DFT results

At the DFT-PBE level, a 2D sheet of B4P3N shows a mean 2D Young's modulus of 152.3 N/m.
According to DFT (LDA), the CdZnPF (11-20) surface (P-6m2, hexagonal) (8.1 Å thick film) has an IP of 5.4 eV.